DFT results

We ran LC-ωPBE-D3(BJ)/SMD//B3LYP-D4 with no outer waters and a literature proton hydration energy on the reaction [La(HO2)(H2O)7]²⁺ ⇌ [La(HO2)(OH)(H2O)6]⁺ + H⁺ in aqueous solution (ligand, in any protonation state: peroxide) (remark: the same calculation in ωB97M-V/SMD missed its lab check; the method's mean absolute error on like measurements is 4.1 log units) and found that its acid dissociation constant (pKa) at 25 °C is 15.1.